{"compound": "MgO", "space_group": "Fm-3m", "system": "Cu on Mg's site, charge +1, spin 1, about Oh symmetry, nucleus: O with 1 Cu at 2.03 Å and 5 Mg at 2.11 to 2.21 Å, 2.03 Å from the atom with the most spin, mean of 6 alike", "method": "r²SCAN on HSE06 geometries", "remark": "in a test radical the isotropic part was over 25% off the all-electron value", "isotropic part of the ¹⁷O hyperfine tensor [MHz]": -24.3, "axial component of the ¹⁷O hyperfine tensor, (A∥ − A_iso)/2 [MHz]": -13.7}
{"compound": "α-aluminum(III) oxide", "system": "Ta interstitial, charge +2, spin 1/2, about Ci symmetry, nucleus: O with 4 Al at 1.90 to 2.22 Å and 1 Ta at 2.08 Å, 2.08 Å from the atom with the most spin, mean of 2 alike", "method": "r²SCAN on HSE06 geometries", "remark": "this charge is never the stable one; in a test radical the isotropic part was over 25% off the all-electron value", "isotropic part of the ¹⁷O hyperfine tensor [MHz]": -3.41, "axial component of the ¹⁷O hyperfine tensor, (A∥ − A_iso)/2 [MHz]": -5.08}
{"compound": "monoclinic zirconium(IV) oxide", "space_group": "P21/c, no. 14", "system": "Ag replacing Zr, charge -2, spin 1/2, about C1 symmetry, nucleus: O with 4 Zr at 2.12 to 2.28 Å, 4.49 Å from the atom with the most spin", "method": "r²SCAN on HSE06 geometries", "remark": "in a test radical the isotropic part was over 25% off the all-electron value", "isotropic part of the ¹⁷O hyperfine tensor [MHz]": -5.13, "axial component of the ¹⁷O hyperfine tensor, (A∥ − A_iso)/2 [MHz]": -2.40}
{"compound": "β-gallium sesquioxide", "system": "pair made of the Li interstitial and Fe replacing Ga, charge +1, spin 5/2, on the Ga site with 6 O at a mean 2.00 Å, about C1 symmetry, nucleus: O with 2 Ga at 1.83 to 1.96 Å and 1 Fe at 1.94 Å, 1.94 Å from the atom with the most spin", "method": "PBEsol on HSE06 geometries", "isotropic part of the ¹⁷O hyperfine tensor [MHz]": -13.5, "axial component of the ¹⁷O hyperfine tensor, (A∥ − A_iso)/2 [MHz]": -2.14, "¹⁷O quadrupolar coupling constant C_Q [MHz]": 3.96, "Voronoi atomic spin population ρ [electrons]": 0.191}
{"compound": "monoclinic hafnium(IV) oxide", "system": "pair made of Ti replacing Hf and F replacing O, charge -1, spin 1, on the O site with 3 Hf at a mean 2.08 Å, about C1 symmetry, nucleus: O with 2 Hf at 1.98 to 2.06 Å and 1 Ti at 2.13 Å, 2.13 Å from the atom with the most spin", "method": "DD-PBE0 on HSE06 geometries", "isotropic part of the ¹⁷O hyperfine tensor [MHz]": 1.64, "axial component of the ¹⁷O hyperfine tensor, (A∥ − A_iso)/2 [MHz]": -0.57, "Voronoi atomic spin population ρ [electrons]": 0.021}
{"compound": "alpha-quartz silicon(IV) oxide", "space_group": "P3221, no. 154", "system": "pair made of S replacing O and Mg replacing Si, charge -1, spin 1/2, about C1 symmetry, nucleus: O with 2 Si at 1.61 to 1.62 Å, 3.17 Å from the atom with the most spin", "method": "r²SCAN on HSE06 geometries", "remark": "in a test radical the isotropic part was over 25% off the all-electron value", "isotropic part of the ¹⁷O hyperfine tensor [MHz]": -12.9, "axial component of the ¹⁷O hyperfine tensor, (A∥ − A_iso)/2 [MHz]": -2.99}
{"compound": "hafnium zirconate (HfZrO4)", "space_group": "Pc, no. 7", "system": "Cr replacing Hf, polar orthorhombic phase, Hf and Zr in alternate (001) planes, charge +1, spin 1/2, about C1 symmetry, nucleus: O with 1 Cr at 1.61 Å, 1 Hf at 2.61 Å and 1 Zr at 2.70 Å, 1.61 Å from the atom with the most spin", "method": "PBEsol on HSE06 geometries", "remark": "may be spin-contaminated", "isotropic part of the ¹⁷O hyperfine tensor [MHz]": 5.21, "axial component of the ¹⁷O hyperfine tensor, (A∥ − A_iso)/2 [MHz]": -5.64, "¹⁷O quadrupolar coupling constant C_Q [MHz]": 1.15, "Voronoi atomic spin population ρ [electrons]": -0.101}
{"compound": "HfSiO4", "space_group": "I41/amd", "system": "La on Hf's site next to interstitial H, charge +2, spin 1, about C1 symmetry, nucleus: O with 1 Si at 1.64 Å and 1 Hf at 2.07 Å, 6.67 Å from the atom with the most spin", "method": "DD-PBE0 on HSE06 geometries", "remark": "the defect's images may have set the spin's place", "isotropic part of the ¹⁷O hyperfine tensor [MHz]": -33.1, "axial component of the ¹⁷O hyperfine tensor, (A∥ − A_iso)/2 [MHz]": -43.9, "¹⁷O quadrupolar coupling constant C_Q [MHz]": -8.70, "Voronoi atomic spin population ρ [electrons]": 0.534}
{"compound": "indium gallium zinc oxide (InGaZnO4)", "space_group": "P2/m, no. 10", "system": "pair made of W replacing In and Li replacing Zn, Ga and Zn ordered in rows, charge +1, spin 1/2, on the In site with 6 O at a mean 2.19 Å, about C1 symmetry, nucleus: O with 1 W at 2.04 Å, 1 Zn at 2.05 Å and 2 In at 2.19 to 2.24 Å, 2.04 Å from the atom with the most spin", "method": "PBEsol on HSE06 geometries", "remark": "sensitive to the k-mesh", "isotropic part of the ¹⁷O hyperfine tensor [MHz]": -11.9, "axial component of the ¹⁷O hyperfine tensor, (A∥ − A_iso)/2 [MHz]": -3.86, "¹⁷O quadrupolar coupling constant C_Q [MHz]": -0.79, "Voronoi atomic spin population ρ [electrons]": 0.041}
{"compound": "cubic Y2O3", "space_group": "Ia-3", "system": "N on O's site next to N on O's site, charge +2, spin 1, about C2 symmetry, nucleus: O with 4 Y at 2.17 to 2.36 Å, 4.66 Å from the atom with the most spin, mean of 2 alike", "method": "r²SCAN on HSE06 geometries", "remark": "in a test radical the isotropic part was over 25% off the all-electron value", "isotropic part of the ¹⁷O hyperfine tensor [MHz]": -1.31, "axial component of the ¹⁷O hyperfine tensor, (A∥ − A_iso)/2 [MHz]": -0.46}
{"compound": "rutile TiO2", "space_group": "P42/mnm", "system": "Rh on Ti's site, charge +2, spin 3/2, about C2 symmetry, nucleus: O with 1 Rh at 1.97 Å and 2 Ti at 1.97 to 1.98 Å, 1.97 Å from the atom with the most spin, mean of 2 alike", "method": "DD-PBE0 on HSE06 geometries", "remark": "the ground state is unsure", "isotropic part of the ¹⁷O hyperfine tensor [MHz]": -0.41, "axial component of the ¹⁷O hyperfine tensor, (A∥ − A_iso)/2 [MHz]": -1.78, "¹⁷O quadrupolar coupling constant C_Q [MHz]": -6.13, "Voronoi atomic spin population ρ [electrons]": 0.038}
{"compound": "hexagonal La2O3", "space_group": "P-3m1", "system": "Hf on La's site next to a vacancy of La, charge +1, spin 1/2, about C1 symmetry, nucleus: O with 1 O at 1.33 Å and 5 La at 2.75 to 2.95 Å, 1.33 Å from the atom with the most spin", "method": "r²SCAN on HSE06 geometries", "remark": "a lower, rearranged state exists; in a test radical the isotropic part was over 25% off the all-electron value", "isotropic part of the ¹⁷O hyperfine tensor [MHz]": -50.9, "axial component of the ¹⁷O hyperfine tensor, (A∥ − A_iso)/2 [MHz]": -65.9}
{"compound": "rutile GeO2", "space_group": "P42/mnm", "system": "Tc on Ge's site, charge -1, spin 1, about D2h symmetry, nucleus: O with 2 Ge at 1.84 Å and 1 Tc at 2.00 Å, 2.0 Å from the atom with the most spin, mean of 2 alike", "method": "DD-PBE0 on HSE06 geometries", "isotropic part of the ¹⁷O hyperfine tensor [MHz]": 4.17, "axial component of the ¹⁷O hyperfine tensor, (A∥ − A_iso)/2 [MHz]": -2.77, "¹⁷O quadrupolar coupling constant C_Q [MHz]": 7.15, "Voronoi atomic spin population ρ [electrons]": 0.069}
{"compound": "zirconium(IV) silicate (ZrSiO4)", "space_group": "I41/amd, no. 141", "system": "P replacing Si, charge 0, spin 1/2, about Cs symmetry, nucleus: O with 1 Si at 1.61 Å and 2 Zr at 2.19 Å, 2.19 Å from the atom with the most spin", "method": "DD-PBE0 on HSE06 geometries", "remark": "this charge is never the stable one", "isotropic part of the ¹⁷O hyperfine tensor [MHz]": 6.30, "axial component of the ¹⁷O hyperfine tensor, (A∥ − A_iso)/2 [MHz]": -1.86, "Voronoi atomic spin population ρ [electrons]": 0.041}